With r2SCAN ΔSCF on HSE06 geometries, we obtain for a Hf atom (bonded to 5 O at 1.92 to 2.18 Å; 2.2 Å from the defect's centre; 1.2 Å into the monoclinic HfO2 from the interface) at an O vacancy (charge +2; 0.7 Å into the monoclinic HfO2 from the interface) in a stack of m-HfO$_{2}$(001) on a-SiO$_{2}$ (remark: atoms' shifts narrowly missed their lab check; one small model of the interface; the frozen core made Hf's shifts 21% too large in test molecules) a ΔE$_{B}$(Hf 4f) relative to the average inside defect-free monoclinic HfO$_{2}$ of 1.17 eV.